Calculated properties

MoTlOF₂ [Imma, orthorhombic], C2/m-ordered by TM → computed energy band gap 0.00 eV
VTaGe [I4/mmm, tetragonal] by DFT-HSE06 → computed energy band gap 0.00 eV
MgIn₂HfO₆ [R3̄, rhombohedral], -1% uniaxial strain parallel to [11̄00] by DFT-HSE06 → computed energy band gap 4.26 eV
CrRu₂ZnN [P4/mmm, tetragonal] by DFT-r2SCAN → computed energy band gap 0.00 eV
BePb₃S₄ [P4̄3m, cubic], using the BeCd₃S₄ cell parameters by DFT (LDA) → computed energy band gap 0.00 eV
Cd₂Hg₄S₃Se₃ [Cm, monoclinic] by DFT-HSE06 → computed energy band gap 0.58 eV
KYSe2 [R-3m] by GW (G₀W₀@r2SCAN) → computed energy band gap 3.39 eV
Rb₂AgCrI₆ [P3̄m1, trigonal] by DFT-HSE06 → computed energy band gap 1.69 eV
Ti₃V₂N₄ [C2/m, monoclinic], P = 16 GPa by DFT-HSE06 → computed energy band gap 0.00 eV
CH7Ga3O [P-1], -3.6% biaxial strain in the (010) plane, other dimensions held by r2SCAN0 → computed energy band gap 4.39 eV
In₂Al₃PAs₄ [Imm2, orthorhombic] by GW (G₀W₀@PBEsol) → computed energy band gap 1.76 eV
RhAlCu₂ [Pmm2, orthorhombic], -3% biaxial (001) strain at constant perpendicular cell length by DFT-HSE06 → computed energy band gap 0.00 eV
SnMo₃S₂Se₆ [P6̄m2, hexagonal] by HSE06+D3(BJ) → computed energy band gap 0.00 eV
Ag₂InAsS₄ [I4̄, tetragonal] by DFT-r2SCAN → computed energy band gap 1.33 eV
FeCu₂Ga [P4/mmm, tetragonal], using the FeNi₂Ga cell parameters by DFT-HSE06 → computed energy band gap 0.00 eV
MnRhPdGa [F-43m] by DFT-HSE06 → computed energy band gap 0.00 eV
Ta₃NbO₁₀ [P1, triclinic], -1.5% uniaxial strain parallel to [100] by GW (G₀W₀@PBEsol) → computed energy band gap 4.33 eV
TiTa₂CrN₄ [R3m, rhombohedral] by DFT-HSE06 → computed energy band gap 0.00 eV
Ba₂Ir₃Pt [C2/m, monoclinic] by v2-sregTM → computed energy band gap 0.00 eV
CdS [P3m1] by r2SCAN0 → computed energy band gap 3.06 eV [experiment: CdS (P63mc): band gap = 2.4 eV (295 K)]
FeNiF₆ [R3̄, rhombohedral], P = 2 GPa by DFT-r2SCAN → computed energy band gap 0.00 eV
Hf3S4Te2 [P3m1] by v2-sregTM → computed energy band gap 0.00 eV
Ti₃Pd₄Si₄ [Immm, orthorhombic] by rVV10 → computed energy band gap 0.00 eV
Cr2B [I4/mcm], -2% biaxial strain in the (001) plane by r2SCAN+rVV10 → computed energy band gap 0.00 eV [experiment: unstrained Cr2B (tetragonal, I4/mcm): band gap = 0 eV (metallic, no gap)]